DFT results

When Be3Cu2Pd (P-3m1, no. 164) is calculated with r²SCAN+rVV10, the formation energy is -0.24 eV per atom. We ran HSE06 on V5Sc2O8 (Immm, no. 71) and found that its formation energy is -2.83 eV per atom. We ran HSE06 on Zn2Ag4Br7Cl (P-43m, no. 215) and found that its calculated Eg (direct) is 2.73 eV. When Ba5NaAs2O (I4/mcm, no. 140) is calculated with r²SCAN+rVV10, the formation energy is -1.33 eV per atom.